[RPBE on rescaled r2SCAN geometries] cubic Rh (Fm-3m, #225), cleavage through a sheet of Al on Rh sites in the (111) plane, 1 Al per 4 primitive in-plane unit cells (planar density 4.0 × 10¹⁴ cm⁻²), electrically neutral cell, fracture plane between layers initially 2.19 Å apart (remark: not checked against measurements): change in the work of rigid separation from the pure host value, per aluminum atom = 0.00 eV, ideal cleavage strength (rigid separation, estimated at the opening where the r2SCAN stress peaks) = 29.3 GPa, relative shift of the maximum traction from the pure-crystal value, estimated at the opening of maximum traction in r2SCAN = -1.6 %